First-principles data

| Crystal | Space group | Case | Theory | Remark | Average volume per atom [Å3/atom] |
|---|---|---|---|---|---|
| Cs2MnF2I4 | I4/mmm | - | DFT (PBEsol) | - | 36.5 |
| rhombohedral Ga₃In₅As₅Sb₃ | R3m | (0001) plane strained biaxially by -1.2% | CHGNet 0.3.0+D3(BJ) (machine-learned potential) | doubtful: it relaxed to a cell whose proportions differ from the given one's by over 8% | 27.6 |
| trigonal Ga₂InN₂Sb | P3m1 | - | DFT-LDA | - | 17.6 |
| cubic ZnFeSr₂O₆ | Fm3̄m | - | DFT (PBEsol) | - | 11.5 |